Simulation summary

According to DFT (PBE), Au2BiAsO8 (space group C2) has an average distance from the Bi site to its 4 nearest neighbors of 2.110 Å.
According to DFT-LDA, Bi3Al3N8 (space group P-6, No. 174) (at 15 GPa) (remark: doubtful) has an average distance from the Bi site to its 4 nearest neighbors of 2.070 Å.
According to DFT (PBE), Al3BiO6 (space group Cm, No. 8) has an average distance from the Bi site to its 4 nearest neighbors of 2.279 Å.
At the DFT (PBEsol) level, In2Ga2P3Bi (space group Cm, No. 8) shows an average distance from the Bi site to its 4 nearest neighbors of 2.741 Å.
At the PBE+D3(BJ) level, bismuth telluride iodide (BiTeI) (space group P21/c, No. 14) shows an average distance from the Bi site to its 4 nearest neighbors of 3.091 Å.
At the DFT (PBE) level, In3PAsBi (space group Pm) shows an average distance from the Bi site to its 4 nearest neighbors of 2.886 Å.
At the DFT (PBE) level, BiAl3As2O12 (space group C2, No. 5) shows an average distance from the Bi site to its 4 nearest neighbors of 2.013 Å.